- dissociation of adsorbed MoO2Br2 into adsorbed MoO2Br and Br on Al-precovered Mo(110) (14.3 Al atoms per nm²), surface cell area 1.12 nm²: RPBE//rev-vdW-DF2 (remark: an adsorbed state may be short-lived; it may split as it lands) activation barrier from the adsorbed reactant 0.22 eV
- polar o-Hf0.5Zr0.5O2 with 12.5% of the cations replaced by Ce, (001) epitaxial film, biaxial strain of 0%, alloy modelled by one Hf14Zr14Ce4O64 SQS, spatially uniform switching by oxygen transit through the metal planes, via Pbcm: r2SCAN+rVV10 mean travel of the anions relative to the cations 0.749 Å, effective charge of an anion over its travel -2.04 e
- cubic Al (Fm-3m), Mn-Ti pair (Mn on Al's site and Ti on Al's site), cell with 108 lattice sites, actual separation 3.92 Å, nominal site separation 3.99 Å, 4 mutual host neighbours: RPBE on rescaled r2SCAN geometries (remark: the same calculation in r2SCAN missed its lab check on indium's pairs in Cu and Ag; may not be converged with the k-mesh) binding energy (positive if they attract) 0.027 eV
- amorphous In-Ga oxide (In:Ga = 2:1), In atom (neighbours O at 2.06, 2.06, 2.07 and 2.17 Å; nearest metal Ga at 3.15 Å; 2.32 Å from the defect) at an O vacancy (charge +2; the missing O was bonded to 2 In and 1 Ga; nearest metals Ga at 2.0 Å, In at 2.3 Å, In at 2.6 Å, Ga at 2.9 Å and Ga at 3.7 Å): LAK ΔSCF on r2SCAN geometries (remark: not checked against measurements; a learned potential made the glass; without the cell's charged background, about 0.2 eV higher per unit of positive charge) core-level In 3d binding-energy shift (relative to its element's mean in the defect-free film) 0.68 eV
- Hf0.75Zr0.25O2:Mg (Pca2₁, 6.25% cation-site substitution, 3.12% of O sites vacant for charge balance), cell and ions relaxed to zero stress, single Hf23Zr7Mg2O62 SQS cell, single-domain state, 1 along the long axis, 3 along P measured from the fluorite phase: r2SCAN+rVV10 (remark: not checked against measurements) elastic constant C11 366 GPa, elastic constant C22 390 GPa, elastic constant C33 399 GPa, elastic constant C23 132 GPa, elastic constant C13 112 GPa, elastic constant C12 146 GPa
- additional boron atom in the amorphous Ti47N33O20 matrix, relaxed from the largest voids, site-averaged: DFT (r2SCAN) (remark: not checked against measurements; a learned potential made the glass) solution energy (against bulk B) 0.82 eV
- single WSe2 sheet, one impact of a neutral 50 eV Ar atom, at normal incidence, lateral offsets 1.12 Å from Se at the top and 1.16 Å from W 1.7 Å down from the top, surface at 0 K, at F_max on the projectile: r2SCAN+rVV10 on r2SCAN geometries (remark: not checked against measurements; one trajectory, not a mean) potential energy (relative to the slab at rest and the projectile far away) 19.76 eV
- InGaZnO4 quenched into the amorphous state at 270 K ps⁻¹, O atom (bonded to 3 In; 2.24 Å from the defect) at an O vacancy with one H 4.0 Å away (charge -1; as H on metal; the missing O was bonded to 2 In and 1 Ga; the metals nearest to the vacant site are Zn at 1.7 Å, In at 2.0 Å, In at 2.5 Å, Zn at 3.0 Å and Ga at 3.5 Å): HSE06 on r2SCAN geometries (remark: such values missed their lab check; a learned potential made the glass; it may ionize in a larger cell; metals trap two of the electrons, and in HSE06 such forms are almost never as stable as charge +1) quadrupole coupling C_Q of ¹⁷O 5.80 MHz
- reaction Ru(cymene)(tmm)* → Ru(tmm)* + cymene* on Ru(0001) precovered with 1.9 tmm per nm², 1.59 nm² cell, cymene: p-cymene, tmm: trimethylenemethane: harmonic transition-state theory on optB88-vdW//rev-vdW-DF2 (remark: the same calculation in rev-vdW-DF2 missed its lab check on clean surfaces' barriers; DFT didn't follow the whole path; may be too fast, as any rise to the separated fragments isn't counted) log10 of the forward rate constant in s⁻¹ (200 °C) -0.5, log10 of the forward rate constant in s⁻¹ (300 °C) 1.9, log10 of the forward rate constant in s⁻¹ (400 °C) 3.6, log10 of the reaction probability per collision from the gas (300 °C, if the layer doesn't block it) -5.2
- initially bare Nb(110), after adsorbing 19.6 F per nm², removal of one surface atom as NbF5(g), 0.92 nm² cell: rev-vdW-DF2//r2SCAN+rVV10 (remark: not checked against measurements; a rebuilt layer, which a real surface needn't reach; an upper bound) removal energy (at the easiest site found, with any ligands taken from the surface) 0.52 eV
- InF3(01-12) facet, ligand transfer F* + HI → I* + HF, which hands I to a top In atom (originally bonded to 6 F), 1.17 nm² surface cell: r2SCAN+rVV10 (remark: this method missed its lab check on barriers; a more strongly bound state lies off this path) overall barrier (largest rise from any state to a later one, desorption included) 0.55 eV
- anatase (TiO2), point defect N_O, total magnetic moment 2 μB for q = +3 and 1 μB for q = +2, metastable configuration at q = +2: hybrid DFT (HSE06) (remark: one charge is never the lowest (negative U)) transition level above valence band (+3/+2) 2.10 eV, transition level below conduction band (+3/+2) 1.57 eV
- wurtzite AlN, Ca_Al-Si_Al complex, charge +1, spin 1/2, about C1 symmetry, nucleus: Al with 4 N at 1.86 to 1.90 Å, 1.9 Å from the atom with the most spin, the lower in isotropic coupling's size of 2 such: PBEsol on HSE06 geometries (remark: the isotropic part lacks core polarization) isotropic ²⁷Al hyperfine coupling a -19.4 MHz, axial ²⁷Al hyperfine coupling b (A∥ = a + 2b) 0.45 MHz
- cubic Sc2O3 (Ia-3), F_O-H_i complex, charge 0, C1 symmetry, local vibrational mode: the 3rd highest of 3: RPBE at r2SCAN's lattice harmonic wavenumber (80-site cell, one k-point) 899 cm-1
- amorphous In-Zn-O with In:Zn = 1:5, In atom (with a share of the trapped electrons; neighbours O at 2.05, 2.11 and 2.18 Å; nearest metal Zn at 2.73 Å; 1.8 Å from the defect) at an O vacancy (charge 0; the missing O was bonded to 1 In and 3 Zn; nearest metals Zn at 1.7 Å, In at 1.8 Å, Zn at 2.1 Å, Zn at 2.2 Å and Zn at 3.2 Å): DFT (r2SCAN) (remark: not checked against measurements; a learned potential made the glass; includes a lasting rearrangement of the glass; with the core hole its sign may differ) initial-state In 1s binding-energy shift (relative to its element's mean in the defect-free film) 0.62 eV, initial-state In 1s binding-energy shift (relative to the same atom without the defect) 0.41 eV
- dissociation of adsorbed CH3CH(CH3)OH into adsorbed CH3CH(CH2)OH and H on Cl-precovered Rh(111) (6.0 Cl atoms per nm²), surface cell area 1.01 nm²: rev-vdW-DF2 (remark: this method missed its lab check on clean surfaces' barriers) activation barrier from the adsorbed reactant 0.84 eV, energy of the transition state less that on the clean surface, both relative to the gas 0.13 eV